Simulation summary

LDA run on polar orthorhombic ZrO2 with Ge substituting for 6.25% of the cations, single-domain (111) epitaxial film at -2% in-plane biaxial strain, single Zr30Ge2O64 SQS, 1 ∥ long axis, 3 ∥ polarization defined relative to the fluorite phase (remark: not checked against measurements) finished: elastic stiffness coefficient c44 (Voigt notation) = 80 GPa, elastic stiffness coefficient c55 (Voigt notation) = 76 GPa, elastic stiffness coefficient c66 (Voigt notation) = 120 GPa
scalar-relativistic Hartree-Fock run on oxygen–lead neutral-atom pair in isolation, lowest state found, referenced to the free atoms (remark: not checked against measurements; lacks spin-orbit coupling, which matters here) finished: interatomic potential energy U(r) at r = 1.5 Å = 4.376 eV, interatomic potential energy U(r) at r = 1.6 Å = 1.381 eV, interatomic potential energy U(r) at r = 1.8 Å = -0.838 eV
r2SCAN with spin–orbit coupling + Boltzmann transport with a constant mean free path run on LuNiGe3 (Cmmm), geometry optimized at the r²SCAN level, axis convention c < a < b (remark: the same calculation in r2SCAN missed its lab check; so anisotropic that a polycrystal's value can lie far from the mean) finished: 295 K Hall concentration (unsigned, from the mean Hall coefficient) = 10.6 ×10²² cm⁻³, Hall mobility at 295 K normalized to a 1 nm mean free path = 0.285 cm² V⁻¹ s⁻¹
ωB97M-V//ωB97X-D3(BJ) run on gas-phase dissociative ionization e⁻ + GaCl(NMe3) → GaCl⁺ + NMe3 + 2 e⁻ (remark: not checked against measurements) finished: thermochemical onset at 0 K = 10.48 eV
HISS + transition-state theory with a kT/h prefactor run on V_O near the interface of amorphous HfO2 deposited on monolayer WSe2, 2.5 Å into the amorphous HfO2 from interface 1, total charge +1, reaction: H in the O vacancy → the vacancy + H on a nearby anion (remark: one path at one site in one model; not checked against measurements) finished: log10(k_forward [s⁻¹]), ZPE included, at 125 °C = -16.9, log10(k_forward [s⁻¹]), ZPE included, at 400 °C = -4.5, log10 k_r (s⁻¹, ZPE-corrected, T = 125 °C) = 10.5, log10 k_r (s⁻¹, ZPE-corrected, T = 400 °C) = 11.7
DD-PBE0 run on F dopant at the O site of amorphous In-Zn-O with cation ratio In:Zn = 1:5, on a fourfold-coordinated O site with Zn (1.98, 2.01 Å) and In (2.16, 2.23 Å) neighbors in the defect-free host (remark: a learned potential made the glass; not checked against measurements; one site in one model) finished: transition level (+/−) below E_c = -0.62 eV
transition-state theory on r2SCAN+rVV10 run on hydroxylated monoclinic ZrO2(-111), with 4.5 bridging OH per nm², reaction [C5H13O2Si]* + Ru(EtCp)2 → EtCp* + [C5H13O2Si]Ru(EtCp)* (Ru(EtCp)2 = bis(ethylcyclopentadienyl)ruthenium) at a full inhibitor layer of trimethoxy(propyl)silane (bound by Si(nPr)(OMe)3 + H* → SiC5H13O2* + CH4O; 2.3 per nm²), 1.33 nm² cell, gas at 10 Pa (remark: not checked against measurements; from a constrained structure, not a true saddle; the final products' energy is unknown; with estimated vibrations) finished: log10(r_net / s⁻¹) per site at 150 °C, competing reactions neglected = -56.6, log10(r_net / s⁻¹) per site at 250 °C, competing reactions neglected = -46.1, log10(r_net / s⁻¹) per site at 350 °C, competing reactions neglected = -39.0
r2SCAN+rVV10 on rescaled r2SCAN geometries run on Ru (P63/mmc), O interstitial defect, lowest-energy site, O coordinated by 4 Ru, O from H2O with H2 released (remark: the same calculation in r2SCAN missed its lab check on heats of solution) finished: solution energy E_sol excluding zero-point energy = 3.61 eV, E_sol incl. r2SCAN ZPE = 3.43 eV
HSE06 on r2SCAN geometries run on amorphous indium gallium zinc oxide with an atomic ratio of In:Ga:Zn = 1:3:2, Ga atom (neighbours O at 1.83, 1.89 and 1.92 Å; H at 1.60 Å; nearest metal Zn at 2.81 Å; 1.6 Å from the defect) at an O vacancy holding two H (charge 0; as two H on metals; the missing O was bonded to 1 Ga and 3 Zn; nearest metals Ga at 1.8 Å, Zn at 2.0 Å, Zn at 2.2 Å, Zn at 2.2 Å and Ga at 3.0 Å) (remark: such values missed their lab check; a learned potential made the glass) finished: nuclear quadrupole coupling constant C_Q of ⁷¹Ga = -18.1 MHz, electric field gradient asymmetry parameter = 0.61
optB88-vdW on rev-vdW-DF2 geometries run on bare monoclinic HfO2(001) substrate, ordered monolayer of the carboxylic acid C3H6O2 (R-COOH → RCOO* + H*, R = ethyl, H* on a surface anion) (remark: not checked against measurements; a small difference, which magnifies errors; at one density or more, includes a rearrangement of the surface) finished: incremental reaction energy per added molecule (2.53 → 3.79 nm⁻², negative if exothermic) = -2.0 eV
ωB97M-V//r2SCAN+rVV10 run on AlN(10-10) passivated with NH2 on Al and H on N, one on each top-layer atom, reaction N-H* + AlMe3 → N-AlMe2* + CH4 (first ligand exchange), in-plane supercell area 0.93 nm² (remark: not checked against measurements) finished: adsorption energy before reaction, E(adsorbed) − E(separated) = -1.46 eV, reaction energy from separated reactants to separated products, best site found = -2.61 eV
r2SCAN+rVV10 run on H-passivated Si(111) surface with one H bonded to each top-layer Si, band of the symmetric Mo-O stretch of O bonded to Mo (one mode per cell) at the reacting site after the step Si-H* + MoO2Cl2 → Si-MoO2Cl* + HCl, 1.2 nm² per periodic cell (remark: the product may have lower forms) finished: bond length averaged over the stretching bonds = 1.687 Å, axial component of the bond's Cartesian interatomic force constant = 48.7 eV/Å²